Computed values

| Crystal | System | Theory | Remark | Total energy minus that of the AbA BcB stacking sequence [meV per unit cell] | Interlayer spacing d (between the facing atomic planes) [Å] |
|---|---|---|---|---|---|
| 0°-aligned WSe2/WSe2 bilayer with both layers on AbA sites | at +1% biaxial strain, sites lettered from the bottom, anions in capitals | r2SCAN+rVV10 | not checked against measurements | 71.62 | 3.885 |
| 0°-aligned MoS2/MoS2 bilayer with both layers on AbA sites | at -2% biaxial strain, sites lettered from the bottom, anions in capitals | optB86b-vdW | not checked against measurements; sensitive to the choice of valence shells | 63.51 | 3.645 |
| a parallel bilayer of MoSe2 midway between AbA BcB and AbA CaC stacking | at -1% biaxial strain, sites lettered from the bottom, anions in capitals | rev-vdW-DF2 | not checked against measurements; sensitive to the choice of valence shells | 16.54 | 3.295 |